Compound  Symmetry  System  Functional  Remark  Mean outward shift of the defect site's first shell of neighbours [Å]  Largest shift of a host atom [Å]
FeNi7  P4/mmm  neutral Ni vacancy (site 3 of 3), 32-atom cell  r²SCAN  -  -0.024  0.037
Nb2BaLi2O7  I4/mmm  neutral lithium antisite on the niobium site, 24-atom cell  GGA-PBEsol  -  0.063  0.194
NiW9Si6  C2  neutral vacant silicon site (next to 2 Si and 8 W), 32-atom cell  r²SCAN  -  -0.044  0.100
LaMnF5  C2/c  neutral F vacancy (next to 1 La and 1 Mn), 28-atom cell  HSE  not the ground state  -0.092  0.136
Ag3In7Sn2  P3m1  neutral Sn-on-In antisite (site 2 of 7), 36-atom cell  GGA-PBEsol  -  -0.018  0.126
MgCd2S2Se  Cm  neutral S vacancy (site 4 of 4), 36-atom cell  HSE  -  -0.153  0.649
Ga2AgNaS4  I-4  neutral vacant gallium site (site 2 of 2), 32-atom cell  r²SCAN  -  -0.102  0.441
Zn4Cd4Se7Te  P3m1  neutral vacant selenium site (site 5 of 7), 48-atom cell  r²SCAN  -  -0.203  1.188
Al6PdGe2  P31m  neutral germanium antisite on the aluminum site (11-fold site), 27-atom cell  GGA-PBEsol  -  0.027  0.091
GaInSeTe  P3m1  neutral indium antisite on the gallium site (site 3 of 3), 36-atom cell  r²SCAN+D3(BJ)  -  0.157  0.166
Au2Ba3Ge4  C2/m  neutral germanium antisite on the gold site, 27-atom cell  r²SCAN  -  -0.015  0.186
Pt4Cu2Al9  P3m1  neutral Pt vacancy (site 1 of 4), 45-atom cell  r²SCAN  -  -0.059  0.166
Hf2V3Pt  R-3m  neutral Pt-on-Hf antisite, 24-atom cell  r²SCAN  -  -0.012  0.074
ZrI2Cl  Amm2  neutral vacant iodine site (site 3 of 3), 32-atom cell  r²SCAN+D3(BJ)  -  0.172  0.466
Zr2Hf6CN7  Pmmm  neutral vacant zirconium site (next to 2 C and 4 N), 32-atom cell  r²SCAN  -  0.056  0.127
ScZr3Zn8  P3m1  neutral Zn-on-Zr antisite (next to 3 Sc, 12 Zn and 1 Zr), 36-atom cell  r²SCAN  -  -0.001  0.182
AlGa6As4Sb3  Cm  neutral aluminum antisite on the antimony site (site 2 of 3), 42-atom cell  GGA-PBEsol  -  -0.127  0.161
AuCo2Hf5  I4/mcm  neutral gold antisite on the cobalt site, 32-atom cell  r²SCAN  -  0.128  0.291
NiFe3  R-3m  neutral vacant nickel site, 32-atom cell  r²SCAN  -  -0.067  0.077
PuTe2  P4/nmm  neutral Pu vacancy, 24-atom cell  GGA-PBEsol  -  0.003  0.049
WPt6Au  P4/mmm  neutral W-on-Au antisite, 32-atom cell  r²SCAN  -  -0.077  0.115
AlTi3O  Cmcm  neutral vacant aluminum site, 30-atom cell  r²SCAN  -  -0.009  0.053
Li2TlI3  P-4m2  neutral I vacancy (4-fold site), 48-atom cell  r²SCAN  -  0.679  0.680
BiTl2ScSe4  P2/m  neutral selenium antisite on the scandium site, 32-atom cell  r²SCAN  -  0.072  0.395